SnMoO2 (P2/c) / r2SCAN+U / atomic volume 15 Å^3/atom
BaAg2Sb2 (P4/nmm) / r2SCAN+rVV10 / occupation n_5p per Ba atom 6.0 / occupied Ba 5p band centre relative to EF -13.74 eV / occupation n_4d per Ag atom 9.8 / occupied Ag 4d band centre relative to EF -4.91 eV / occupation n_5s per Sb atom 1.8 / occupied Sb 5s band centre relative to EF -9.27 eV
CaAg10Ga2 (Fmmm) / DFT (r2SCAN) / atomic volume 18 Å^3/atom
TmAu3 (Pmmn) / DFT (r2SCAN) / Au–Au nearest-neighbor distance 2.94 Å / closest Tm–Au contact distance 2.95 Å
Sc4AuAlC2 (P-6m2) / DFT (r2SCAN) / net magnetization 0.1 Bohr magnetons per atom
ScMgAl (P6_3/mmc) / DFT (r2SCAN) / avg. Bader charge (Sc) 1.23 e / avg. Bader charge (Mg) 1.44 e / avg. Bader charge (Al) -2.67 e
YScAu4 (P4/mmm) / DFT (r2SCAN) / resistivity × MFP, worst axis 18.5 ×10⁻¹⁶ Ω m²
ScZrPd6 (P4/mmm) / DFT (r2SCAN) / unscreened intraband plasma energy 3.91 eV / minimum unscreened ħω_p over polarizations 3.64 eV / energy of the lowest plasmon mode 9.19 eV / solar absorptivity of the opaque material 45 % / VLT (10 nm film) 8 % / hyperbolic spectral bandwidth Δ(ħω) 0.00 eV